crystal, symmetry, case, functional, mean outward NN displacement Δr around the defect [Å], displacement d_max of the most displaced host atom [Å]
ScTiN₂, Pmmn, "neutral Ti vacancy, 32-atom host supercell", PBE, 0.111, 0.146
Sb4S3Te3, P1, "neutral S-on-Sb antisite (next to 2 S and 4 Te), 40-atom cell", PBE+D3(BJ), 0.044, 0.415